* Bi4Sb2Te9 (Cm): PBE+D3(BJ) ΔHf -0.2 eV/atom